Simulation summary

one Mo atom on free-standing pristine monolayer 1H-WSe$_2$, at 4% biaxial tension by RPBE on r2SCAN+rVV10 geometries (remark: not checked against measurements; may not be converged; assumes that the spin changes freely) → ΔE‡ for passage through the sheet from the most stable site 2.43 eV
gas-phase reaction between SiH$_2$I$_2$ and CH$_3$ yielding SiHI$_2$ and CH$_4$ by abstraction by CCSD(T)//ωB97X-D3(BJ) (remark: the same calculation in ωB97M-V missed its lab check on activation energies; its basis overbinds saddles with such heavy atoms, so the barrier is probably too low) → enthalpy of activation at 298 K (doublet pathway, from separated reactants) 20.9 kJ/mol
gas-phase reaction AlMe2(NEt2) → AlMe2 + NEt2 by ωB97M-V//PBE0-D3(BJ) (remark: not checked against measurements) → ΔH$_{diss}$(298 K) of the bond 399.0 kJ/mol, Gibbs energy change on reaction at 298 K and 1 bar 344 kJ/mol, Gibbs energy change on reaction at 500 K and 1 bar 305 kJ/mol, Gibbs energy change on reaction at 700 K and 1 bar 267 kJ/mol
Mo(110) slab with a p(2×1) array of O adatoms in threefold-coordinated hollows (½ monolayer), W atom (bonded to 6 F, and to O of the surface) of intact adsorbed WF6, adsorbate coverage of 0.89 per nm² by r2SCAN on r2SCAN+rVV10 geometries → Bader effective charge of tungsten in the ground state 3.28 e, q$_{Bader}$(W) with the core hole (hole charge included) 2.90 e, number of electrons gained by the adsorbate on core-hole formation from Bader analysis, which overestimates the charge transfer 1.20
amorphous gallium-zinc oxide (5:1 Ga:Zn), Zn atom (bonded to 3 O; to 4 O without the defect; 3.30 Å from the defect) at interstitial H (charge -1; as H on metal; nearest metals Ga at 1.5 Å, Ga at 1.8 Å, Ga at 3.0 Å, Ga at 3.1 Å and Ga at 3.2 Å) by r2SCAN (remark: such values missed their lab check; a learned potential made the glass; usually not the lowest form at this charge) → nuclear quadrupole coupling constant C_Q of ⁶⁷Zn 43.2 MHz, asymmetry η$_Q$ of the quadrupole coupling tensor 0.52
LiPtGa$_2$ (Fm$\bar{3}$m) by RPBE + Boltzmann transport (remark: the same calculation in r2SCAN missed its lab check) → ρ$_{ph}$(295 K) 11.0 μΩ cm, ρ$_{ph}$(373 K) 14.1 μΩ cm, ρ$_{ph}$(673 K) 26.0 μΩ cm
CH$_3$CCHC* dissociation into CH$_3$C* and CHC* on the Ni/Si-terminated NiSi(111) surface by optB88-vdW//rev-vdW-DF2 (remark: the same calculation in rev-vdW-DF2 missed its lab check) → barrier height from the adsorbed reactant to the transition state 1.99 eV
monoclinic ZrO2 (P21/c), Li on Zr's site, net spin 1 μB at charge 0 and 0 μB at charge -1 by HISS (remark: such values missed their lab check) → PL band width W(0 K) for electron capture by the 0 state 0.64 eV
low quartz (silica), Zr-vacancy pair ($\mathrm{Zr_{Si}}$–$\mathrm{v_{O}}$), charge +1, spin 1/2, about C1 symmetry, nucleus: O with 1 Si at 1.63 Å and 1 Zr at 1.89 Å, 4.57 Å from the atom with the most spin by HSE06 (remark: this charge is never the stable one) → isotropic hyperfine parameter a for ¹⁷O -0.98 MHz, ¹⁷O dipolar hyperfine coupling T (A∥ = a$_{iso}$ + 2T) -2.16 MHz, nuclear quadrupole coupling constant of ¹⁷O -2.75 MHz, asymmetry of the EFG tensor 0.33, local spin population from Voronoi analysis 0.012 electrons, p contribution to the site's PAW-sphere spin magnetisation 0.009 electrons
the gas-phase dissociative electron attachment e⁻ + Ir(iPr-amd)(CO) → Ir(iPr-amd)⁻ (rearranged) + CO, iPr-amd: N,N'-diisopropylacetamidinato by B2GP-PLYP-D3(BJ)//ωB97X-D3(BJ) (remark: not checked against measurements; includes a large, rough spin-orbit shift; a ground state's spin is unsure; spin-contaminated) → thermodynamic threshold energy at 0 K 2.85 eV
monoclinic hafnium oxide, Fe interstitial defect ($\mathrm{Fe_{i}}$), charge -1, spin 1/2, about C1 symmetry, nucleus: O with 3 Hf at 2.05 to 2.15 Å, 2.77 Å from the atom with the most spin by PBEsol on HSE06 geometries → isotropic hyperfine parameter a for ¹⁷O -17.8 MHz, ¹⁷O dipolar hyperfine coupling T (A∥ = a$_{iso}$ + 2T) -4.01 MHz, nuclear quadrupole coupling constant of ¹⁷O 0.91 MHz, local spin population from Voronoi analysis 0.030 electrons
clean Ge(001)-2x1, reaction GeCl4(g) → GeCl3* + Cl* (dissociative adsorption; the two halves go to facing atoms of two dimer rows) at whichever two nearby dimer atoms give the lowest path (bare Ge and bare Ge), 2.56 nm² surface cell by RPBE//r2SCAN+rVV10 (remark: not checked against measurements) → pre-reaction adsorption energy, negative when bound 0.29 eV, reaction energy relative to the separated reactants -1.04 eV, reaction energy at the most stable site found, from separated reactants to product -1.39 eV
gas-phase reaction Ta(OH)4 → Ta(OH)3 + OH by a collision-limit estimate on r2SCAN-D4//PBE0-D3(BJ) (remark: not checked against measurements) → log10 k$_∞$ (s⁻¹), upper bound, 200 °C -32.1, log10 k$_∞$ (s⁻¹), upper bound, 300 °C -23.5, log10 k$_∞$ (s⁻¹), upper bound, 400 °C -17.5
dissociation of adsorbed Ti(CH$_3$)Cl$_2$ into adsorbed TiCl$_2$ and CH$_3$ on Si-terminated C49 TiSi$_2$(021) (lattice parameters a < c < b) by harmonic transition-state theory on RPBE//rev-vdW-DF2 → 300 °C reverse rate constant per site at unit coverages, log10(k/s⁻¹) 4.5
organosilicate glass (SiCOH) with CH3/Si = 2/3 (Si$_{27}$C$_{18}$O$_{45}$H$_{54}$ model), reaction Si-O + HCl → Si-Cl + H-O of one molecule with one Si-O bond, site selected as typical, Si–O distance 1.62 Å, first shell of 4 O for the attacked Si and 2 Si for the leaving O, Si–O–Si = 139° by r2SCAN+rVV10 (remark: this method missed its lab check on reaction energies; the glass is a bond-switching model) → G(products) − G(reactants) at 25 °C with each gas at 1 bar 0.85 eV, G(products) − G(reactants) at 400 °C with each gas at 1 bar 1.39 eV, G(products) − G(reactants) at 900 °C with each gas at 1 bar 2.08 eV
amorphous Ta2O5 with 4.7 OH per nm², reaction O-[C3H9Si]* + HfCl4 → O-HfCl3* + [C3H9Si]Cl at a full inhibitor layer of (dimethylamino)trimethylsilane (bound by SiMe3(NMe2) + H* → SiC3H9* + C2H7N; 3.9 per nm²), 1.27 nm² cell by r2SCAN+rVV10 (remark: one patch of a glass that a learned potential made; the slab has a lower form) → reacting Si-Cl distance at the transition state 2.33 Å, reacting Hf-O distance at the transition state 4.58 Å, reacting Si-O distance at the transition state 2.28 Å, reacting Hf-Cl distance at the transition state 2.45 Å